## rhombohedral ZrGe₂N₄ (R3m, rhombohedral)
DFT (r2SCAN) results
cell length a: 6.035 Å
unit-cell edge length c: 15.17 Å

## triclinic Sc₅Cu₅O₁₃ (P1, triclinic), copper-site silver (Ag_Cu) (site 5 of 5), 1 in 10
DFT (r2SCAN) results
cell length a: 5.745 Å
b-axis lattice constant: 5.986 Å
unit-cell edge length c: 8.705 Å
average nearest-neighbor distance at the 3-coordinate dopant site: 2.145 Å
relative change in volume per atom: 0.621 %

## orthorhombic ScVSb (Pnma, orthorhombic)
DFT (r2SCAN) results
cell length a: 7.175 Å
b-axis lattice constant: 3.848 Å
unit-cell edge length c: 8.451 Å
crystal density: 6.196 g/cc
average nearest-neighbor distance ⟨dNN⟩: 2.732 Å
separation of the closest pair of atoms: 2.588 Å

## monoclinic ZrPt₃S₃Se₅ (Pm, monoclinic), sulfur-site phosphorus (P_S) (next to 2 Pt and 1 Zr), 1 in 6
r²SCAN+D3(BJ) results
cell length a: 6.252 Å
b-axis lattice constant: 3.686 Å
unit-cell edge length c: 10.89 Å
average nearest-neighbor distance at the 3-coordinate dopant site: 2.485 Å
relative change in volume per atom: -3.690 %

## tetragonal BaIr₄Si₄ (I4/m, tetragonal), silicon-site aluminum (Al_Si), 1 in 12
DFT (r2SCAN) results
cell length a: 8.817 Å
unit-cell edge length c: 4.097 Å
average nearest-neighbor distance at the 6-coordinate dopant site: 2.468 Å
relative change in volume per atom: 0.342 %

## orthorhombic Ti₈Si₄CdSb₁₁ (Imm2, orthorhombic)
DFT (r2SCAN) results
cell length a: 7.608 Å
b-axis lattice constant: 7.612 Å
unit-cell edge length c: 16.52 Å

## L21 Co₂MnGa, gallium-site lead (Pb_Ga), 1 in 8
DFT (r2SCAN) results
cell length a: 5.731 Å
average nearest-neighbor distance at the 8-coordinate dopant site: 2.573 Å
relative change in volume per atom: 2.869 %

## monoclinic SrCuZn₃ (C2/c, monoclinic), strontium-site sodium (Na_Sr), 1 in 6
DFT (r2SCAN) results
cell length a: 6.239 Å
b-axis lattice constant: 10.01 Å
unit-cell edge length c: 6.132 Å
average nearest-neighbor distance at the 17-coordinate dopant site: 3.312 Å
relative change in volume per atom: -1.333 %